Computed values

At the r2SCAN meta-GGA level, the point defect P(Se) in Ga2Se2Te in I41md (1 out of 12) shows a lattice constant a of 7.307 Å, a lattice constant c of 10.86 Å, a mean distance from the doped site to its 3 nearest neighbours of 2.339 Å and a change in volume per atom of -0.654 %.